Formula	Space group	System	Method	Remark	Result
wurtzite GaN	-	complex formed by gallium-site magnesium and nitrogen-site arsenic	hybrid DFT (HSE06)	As_N–Mg_Ga(+3) has rearranged away from the named sites; As_N–Mg_Ga can rearrange into a lower defect; shallow levels aren't counted	most positive stable net charge 3 e
zinc-blende GaAs	F-43m	Ga on As's site next to Si on As's site	hybrid DFT (HSE06)	shallow levels aren't counted	most positive stable net charge 1 e; lowest charge at which the defect is stable -3 e
m-HfO₂	-	complex formed by hafnium-site lanthanum and hafnium-site calcium	hybrid DFT (HSE06)	the host may rearrange around Ca_Hf–La_Hf(0); shallow levels aren't counted	most positive stable net charge 0 e
4H-SiC	-	complex formed by carbon-site boron and silicon-site arsenic	hybrid DFT (HSE06)	shallow levels aren't counted	most positive stable net charge 1 e; lowest charge at which the defect is stable 0 e
C	Fd3̄m	complex formed by a substitutional tin dopant and a substitutional tin dopant	hybrid DFT (HSE06)	Sn_C–Sn_C(+2) may not be converged; shallow levels aren't counted	most positive stable net charge 2 e
2H-MoS₂	-	complex formed by the sulfur vacancy and sulfur-site fluorine	hybrid DFT (HSE06)	F_S–v_S(+1) has its parts in two layers; shallow levels aren't counted	most positive stable net charge 1 e
beta-Si₃N₄	-	complex formed by an oxygen interstitial and nitrogen-site carbon	hybrid DFT (HSE06)	shallow levels aren't counted	most positive stable net charge 2 e
diamond cubic Si	Fd3̄m	complex formed by interstitial silicon and a substitutional aluminum dopant	hybrid DFT (HSE06)	Al_Si–Si_i(+2) has rearranged away from the named sites; shallow levels aren't counted	most positive stable net charge 2 e
2H-WSe₂	P6₃/mmc	tungsten divacancy	hybrid DFT (HSE06)	shallow levels aren't counted	most positive stable net charge 0 e
cubic Y₂O₃	-	complex formed by yttrium-site zirconium and yttrium-site calcium	hybrid DFT (HSE06)	shallow levels aren't counted	most positive stable net charge 1 e; lowest charge at which the defect is stable -2 e
ordered Hf₀.₅Zr₀.₅O₂	Pc	complex formed by the oxygen vacancy and hafnium-site yttrium, ordered mixed crystal	hybrid DFT (HSE06)	shallow levels aren't counted	most positive stable net charge 1 e; lowest charge at which the defect is stable -3 e
α-quartz SiO₂	P3₂21	complex formed by silicon-site gallium and silicon-site carbon	hybrid DFT (HSE06)	the host may rearrange around C_Si–Ga_Si(+1); shallow levels aren't counted	most positive stable net charge 1 e
monoclinic ZrO₂	P2₁/c	complex formed by a fluorine interstitial and zirconium-site aluminum	hybrid DFT (HSE06)	Al_Zr–F_i(0) can rearrange into a lower defect; Al_Zr–F_i can rearrange into a lower defect; shallow levels aren't counted	most positive stable net charge 0 e
α-Al₂O₃	R3̄c	complex formed by aluminum-site titanium and aluminum-site silicon	hybrid DFT (HSE06)	shallow levels aren't counted	most positive stable net charge 2 e; lowest charge at which the defect is stable -4 e
tetragonal rutile SnO₂	-	complex formed by a hydrogen interstitial and tin-site gallium	hybrid DFT (HSE06)	shallow levels aren't counted	most positive stable net charge 1 e; lowest charge at which the defect is stable 0 e
β-Ga₂O₃	-	complex formed by oxygen-site nitrogen and gallium-site germanium	hybrid DFT (HSE06)	Ge_Ga–N_O(+5) is lower with its parts further apart; Ge_Ga–N_O(+5) may not be converged; shallow levels aren't counted	most positive stable net charge 5 e